Calculated properties

CdBr$_{2}$Cl$_{3}$ in P$\bar{1}$ by HSE06 => calculated band gap 1.9 eV
Cr2RuS5 in Cm by r2SCAN+rVV10 => calculated band gap 0.2 eV
Ga$_{2}$TeSe$_{2}$ in Cc by HSE06 => calculated band gap 1.3 eV
Al2TiS4 in P-4m2 by HSE06+D3 => calculated band gap 0.9 eV
AlAsO$_{4}$ in P$\bar{6}$2c by HSE06 => calculated band gap 5.8 eV
Ag$_{2}$Cu$_{3}$O$_{6}$ in P$\bar{1}$ by HSE06 => calculated band gap 0.8 eV
Zr$_{2}$CoSi in P2$_{1}$/m, spin-unpolarized by r²SCAN => calculated band gap 0.0 eV
KScTeS in R3m by G0W0 with spin-orbit coupling => calculated band gap 1.8 eV
MgCoC in P3m1 by r²SCAN => calculated band gap 0.0 eV
Zr$_{3}$Sb$_{2}$O$_{10}$ in P$\bar{1}$ by HSE06 => calculated band gap 4.3 eV
AgTaS$_{3}$ in Cc by r²SCAN => calculated band gap 1.1 eV
LiCrTe$_{2}$ in Fd$\bar{3}$m by HSE06 (remark: without spin-orbit coupling) => calculated band gap 0.2 eV